Computed values

ZrTi₂Zn₂Sn₂ (Fmmm, #69), (010)-plane biaxial strain: -1%; LDA; E_strain: 3.118 meV per atom; mean in-plane normal stress in the tension-positive convention: -2.939 GPa
HfZrTi₂O₈ (Cm, #8), -3% [010] uniaxial strain; PET-OMAD-S (machine-learned potential); E_strain: 7.707 meV per atom; uniaxial tensile stress (negative in compression): -6.152 GPa
Ga₆AsSb₅ (Cm, #8), +2.25% shear, axes [001] and [010]; PBE; E_strain: 0.939 meV per atom; stress in shear: 0.477 GPa
Pt₃Fe (P4/mmm, #123), +1.6% [100] uniaxial strain; MEAM (force field); E_strain: 1.578 meV per atom; uniaxial tensile stress (negative in compression): 2.276 GPa